Calculated properties

compound	symmetry	system	theory	remark	result
Ni4GeSi3	No. 6	-2.4% (001) biaxial strain	PBEsol	-	average DOS within approximately ±0.2 eV of the Fermi level 0.303 states/eV per atom; energy difference ΔE with respect to the unstrained lattice 13.31 meV/atom; average of the two in-plane principal stresses (tension taken as positive) -7.237 GPa
Pb2ZrNbO6	P4/mmm	at 10 GPa	PBEsol	-	average DOS within approximately ±0.2 eV of the Fermi level 0.336 states/eV per atom
TaP	No. 187	-	optB88-vdW	-	average DOS within approximately ±0.2 eV of the Fermi level 0.155 states/eV per atom; mean carrier speed at the Fermi energy 3.954 10⁵ m/s
B20 AlPt	-	P = 4 GPa	r2SCAN	doubtful	average DOS within approximately ±0.2 eV of the Fermi level 0.149 states/eV per atom